{"formula": "Zn-doped Σ3 (112)[1-10] symmetric tilt grain boundary in bcc W", "case": "area per solute atom of 0.74 nm²", "xc": "RPBE", "remark": "the same calculation in r2SCAN missed its lab check", "segregation energy from a substitutional site in bulk W (negative if bound) (most stable site) [eV]": -0.27}